We ran r²SCAN on the O impurity in the coherent twin boundary (Σ3 [1$\bar{1}$0](111) symmetric tilt) of FCC Al (boundary loaded with 1.21 solute atoms per nm²) (remark: this method missed its lab check; the solute's site lies off the boundary plane) and found that its lowest segregation energy E$_{seg}$,min with respect to the most stable solute site in bulk Al (negative if bound) is -0.01 eV.